Calculations on Pd in place of one Ti atom in the top plane of the Si/Ti-terminated C54-TiSi2(131) surface (axes a < b < c) with r2SCAN+rVV10 on rescaled rev-vdW-DF2 geometries (remark: the same calculation in rev-vdW-DF2 missed its lab check on pure metals) yield a ΔE_sub (Pd from Pd(s), Ti to Ti(s)) of -0.40 eV and an energy of the impurity at this site relative to the same kind of site 4.6 Å deep (negative means more stable here) of -1.74 eV.

Calculations on Sc substituting for one Si atom at a depth of 4.4 Å in Co/Si-terminated CoSi(100) with rev-vdW-DF2 (remark: this method missed its lab check on pure metals; the clean slab may be magnetic) yield a ΔE_sub (Sc from Sc(s), Si to Si(s)) of 0.77 eV.

With BEEF-vdW on rescaled rev-vdW-DF2 geometries, we obtain for Ti substituting for one Si atom at a depth of 3.4 Å in Si/Ti-terminated TiSi(210) (cell axes ordered b < c < a) (remark: the same calculation in rev-vdW-DF2 missed its lab check on pure metals) a ΔE_sub (Ti from Ti(s), Si to Si(s)) of 2.72 eV and an energy of the impurity at this site relative to the same kind of site 5.0 Å deep (negative means more stable here) of 0.06 eV.

Calculations on Ag substituted for one Si atom 0.6 Å below the Si-terminated hexagonal MoSi₂(101̄1) surface with BEEF-vdW on rescaled rev-vdW-DF2 geometries (remark: the same calculation in rev-vdW-DF2 missed its lab check on pure metals) yield a ΔE_sub (Ag from Ag(s), Si to Si(s)) of 0.86 eV and an energy of the impurity at this site relative to the same kind of site 4.5 Å deep (negative means more stable here) of -1.88 eV.